DFT results

According to r2SCAN, an O atom (bonded to 1 In and 2 Ga; 2.62 Å from the defect) at an O vacancy (charge 0; the missing O was bonded to 1 In, 2 Ga and 1 Zn; nearest metals Zn at 1.5 Å, Ga at 1.7 Å, Ga at 2.3 Å, In at 2.4 Å and Ga at 3.7 Å) in low-density amorphous InGaZnO₄ (5.53 g/cm³) (remark: such values missed their lab check; a learned potential made the glass) has a ¹⁷O quadrupole coupling C_Q (eQV_zz/h) of 6.10 MHz and an EFG asymmetry parameter η of 0.53.